DFT results

Cd2Zn4SeS5 (space group P1) was studied in SCAN (remark: doubtful: it includes the strain energy of another functional's geometry), where its energy of mixing from CdZn2Se3 and CdZn2S3 in the Cc structure equals 3.660 meV/atom.